HSE06@PBE gives Cd2SSe [P3m1] (P3m1 order with 50% unlike pairs) a calculated band gap Eg of 1.61 eV.
PET-OMat-S (machine-learned potential) predicts that 4H-Ag [P63/mmc] (+2.4% biaxial strain in (0001), no Poisson relaxation) has a strain energy Es of 10.96 meV atom⁻¹ and a mean in-plane stress (negative in compression) of 3.864 GPa.